- Pb1 S1 Sn1 Te1 (space group R3m, No. 160), +2.4% biaxial strain in the (11-20) plane, other dimensions held: PET-OMat-S (machine-learned potential) energy relative to the unstrained cell 7.045 meV/atom, mean in-plane stress, positive in tension 1.454 GPa
- Co2 Ge1 Ni2 Si3 (space group Pm, No. 6), +2% uniaxial strain along [001], other dimensions held: MACE-MPA-0 (machine-learned potential) energy relative to the unstrained cell 3.657 meV/atom, uniaxial stress, positive in tension 4.590 GPa
- cubic CaVO3 (space group Pm-3m), at 9 GPa: PBE+U density of states within about 0.2 eV of the Fermi level 0.253 states/eV per atom, spin polarisation near the Fermi level 100 %
- ordered Ge0.75Si0.25 (space group P3m1, No. 156), -1.5% biaxial strain in the (0001) plane: GFN1-xTB (tight binding) (remark: without LO-TO splitting) top optical phonon 342 cm⁻¹
- ordered Sn0.5Ge0.5Se2 (space group P2/m, No. 10), +1% uniaxial strain along [001]: PBE+D3(BJ) longest distance from Ge to its first shell of neighbours 2.617 Å, mean transverse strain -0.376 %
- Hf2 O6 Sn1 (space group P-3m1, No. 164): SevenNet-0 (machine-learned potential) energy of formation -2.82 eV per atom
- ordered Sb2Se0.5Te2.5 (space group Cm, No. 8): PBEsol+D3 energy of formation -0.11 eV per atom
- Ge3 O8 Zr1 (space group P2/m, No. 10): rigid-ion Morse (force field) volume 10.2 Å³ per atom